First-principles data

| Formula | Symmetry | Case | Method | Remark | Result |
|---|---|---|---|---|---|
| rock-salt LaS | Fm-3m | - | PBEsol+D3(BJ) | - | density of states within about 0.2 eV of the Fermi level 0.516 states/eV per atom; mean Fermi velocity 7.585 10⁵ m/s; shear modulus (Hill average) 46.57 GPa; Young's modulus (Hill average) 120.7 GPa; elastic constant C11 250.4 GPa; elastic constant C12 22.65 GPa |
| WMoN | R3m, rhombohedral | - | DFT (PBEsol) | - | density of states within about 0.2 eV of the Fermi level 0.544 states/eV per atom; mean Fermi velocity 4.074 10⁵ m/s; Drude plasma energy (mean over directions) 4.698 eV; Drude plasma energy (in the basal plane) 5.012 eV; Drude plasma energy (along c) 3.996 eV; resistivity times mean free path, ρλ (mean over directions) 10.29 10⁻¹⁶ Ω m² |
| fluorite-type LaH2 | Fm-3m, cubic | (001) in-plane biaxial strain of +1% | DFT-LDA | - | density of states within about 0.2 eV of the Fermi level 0.325 states/eV per atom; mean Fermi velocity 4.986 10⁵ m/s |
| ReC2 | P6_3/mmc, hexagonal | - | DFT (PBEsol) | - | density of states within about 0.2 eV of the Fermi level 0.397 states/eV per atom; Drude plasma energy (mean over directions) 7.271 eV; Drude plasma energy (in the basal plane) 7.219 eV; Drude plasma energy (along c) 7.375 eV; resistivity times mean free path, ρλ (mean over directions) 6.798 10⁻¹⁶ Ω m²; resistivity times mean free path, ρλ (in the basal plane) 6.924 10⁻¹⁶ Ω m² |
| HfTiCN | P3m1, trigonal | - | DFT (PBEsol) | - | density of states within about 0.2 eV of the Fermi level 0.398 states/eV per atom; mean Fermi velocity 4.075 10⁵ m/s; shear modulus (Hill average) 153.8 GPa; Young's modulus (Hill average) 384.9 GPa; elastic constant C11 496.9 GPa; elastic constant C12 151.4 GPa |
| CoW2 | Fm-3m | - | DFT (PBEsol) | - | density of states within about 0.2 eV of the Fermi level 1.415 states/eV per atom; mean Fermi velocity 3.676 10⁵ m/s; Drude plasma energy (mean over directions) 6.727 eV; resistivity times mean free path, ρλ (mean over directions) 5.779 10⁻¹⁶ Ω m² |
| B2 PdCu | Pm-3m | -1% uniaxial strain along [110] | r2SCAN meta-GGA | doubtful | density of states within about 0.2 eV of the Fermi level 0.577 states/eV per atom |
| ordered W0.5Mo0.5GeSi | P4mm, tetragonal | - | DFT-LDA | - | density of states within about 0.2 eV of the Fermi level 0.147 states/eV per atom |
| ordered Ti0.25Zr0.75N | I4/mmm, tetragonal | - | r2SCAN meta-GGA | - | density of states within about 0.2 eV of the Fermi level 0.371 states/eV per atom |
| AuGa2 | Fm-3m, cubic | - | WC | - | density of states within about 0.2 eV of the Fermi level 0.309 states/eV per atom; mean Fermi velocity 11.18 10⁵ m/s |
| LiCu2Si | Fm-3m, cubic | - | DFT (PBEsol) | - | density of states within about 0.2 eV of the Fermi level 0.222 states/eV per atom; mean Fermi velocity 10.70 10⁵ m/s; shear modulus (Hill average) 61.81 GPa; Young's modulus (Hill average) 157.9 GPa; elastic constant C11 154.2 GPa; elastic constant C12 99.93 GPa |
| WSiC2 | P3m1, trigonal | - | DFT-LDA | - | density of states within about 0.2 eV of the Fermi level 0.264 states/eV per atom; mean Fermi velocity 4.635 10⁵ m/s |
| WC-type TaN | - | P = 12 GPa | DFT (PBEsol) | - | density of states within about 0.2 eV of the Fermi level 0.035 states/eV per atom |
| beta-LiAl | Fd-3m | - | WC | - | density of states within about 0.2 eV of the Fermi level 0.175 states/eV per atom; mean Fermi velocity 5.494 10⁵ m/s |
| ordered Hf0.75Zr0.25N | P-6m2, hexagonal | - | DFT-LDA | - | density of states within about 0.2 eV of the Fermi level 0.260 states/eV per atom |
| YGa2 | P6/mmm | - | r2SCAN meta-GGA | - | density of states within about 0.2 eV of the Fermi level 0.360 states/eV per atom; mean Fermi velocity 6.896 10⁵ m/s |
| Heusler TiRu2Al | Fm-3m | - | r2SCAN meta-GGA | doubtful: the average over energy may be far from the value at the Fermi level itself, and can even change the other way | density of states within about 0.2 eV of the Fermi level 0.874 states/eV per atom |
| VZr2CN2 | I4mm, tetragonal | - | DFT (PBE) | - | density of states within about 0.2 eV of the Fermi level 0.590 states/eV per atom; spin polarisation near the Fermi level 47.54 %; largest spin moment on one atom 1.082 μB |
| HfZr2CN2 | P3m1 | - | r2SCAN meta-GGA | - | density of states within about 0.2 eV of the Fermi level 0.277 states/eV per atom |
| HfNbC2 | P-6m2, hexagonal | - | DFT (PBEsol) | - | density of states within about 0.2 eV of the Fermi level 0.689 states/eV per atom; mean Fermi velocity 3.078 10⁵ m/s; elastic constant C11 428.5 GPa; elastic constant C12 138.1 GPa; elastic constant C13 118.8 GPa; elastic constant C33 640.6 GPa |
| TaTiSi | P3m1, trigonal | - | r2SCAN meta-GGA | - | density of states within about 0.2 eV of the Fermi level 0.601 states/eV per atom; mean Fermi velocity 3.879 10⁵ m/s; Drude plasma energy (mean over directions) 4.159 eV; Drude plasma energy (in the basal plane) 4.991 eV; Drude plasma energy (along c) 1.441 eV; resistivity times mean free path, ρλ (mean over directions) 13.31 10⁻¹⁶ Ω m² |
| ordered Hf0.5Ti0.5B | P4/mmm, tetragonal | cell parameters taken from HfTiC2 | DFT (PBEsol) | - | density of states within about 0.2 eV of the Fermi level 0.501 states/eV per atom; mean Fermi velocity 6.689 10⁵ m/s; Drude plasma energy (mean over directions) 7.439 eV; Drude plasma energy (in the basal plane) 7.399 eV; Drude plasma energy (along c) 7.520 eV; resistivity times mean free path, ρλ (mean over directions) 6.194 10⁻¹⁶ Ω m² |
| cubic ReO3 | Pm-3m | at 10 GPa | revPBE | - | density of states within about 0.2 eV of the Fermi level 0.210 states/eV per atom; mean Fermi velocity 8.962 10⁵ m/s |
| TaNb2N3 | P-62m, hexagonal | cell parameters taken from TaW2N3 | DFT (PBEsol) | - | density of states within about 0.2 eV of the Fermi level 0.081 states/eV per atom |